When CaGa2O4 (P21/c) is calculated with r²SCAN, the bulk modulus is 84 GPa. We ran r2SCAN+rVV10 on hexagonal Pd₂BiTe (P-6m2, no. 187) and found that its bulk modulus is 109 GPa. We ran r2SCAN+rVV10 on rhombohedral magnesium zirconium trioxide (R3c, no. 161) and found that its bulk modulus is 163 GPa. We ran r²SCAN on tetragonal Ba₂La₂Cu₂Ti₂O₁₁ (P4/mmm, no. 123) and found that its bulk modulus is 146 GPa. When La3Co4Si4 (I-43m) is calculated with r²SCAN, the bulk modulus is 104 GPa. When orthorhombic Zr₃AuS (Cmcm, no. 63) is calculated with r²SCAN, the bulk modulus is 134 GPa. We ran r²SCAN on tetragonal HfTe₄ (P4/mcc, no. 124) and found that its bulk modulus is 30 GPa. We ran r²SCAN on orthorhombic ScTi₃N₄ (Cmmm, no. 65) and found that its bulk modulus is 274 GPa.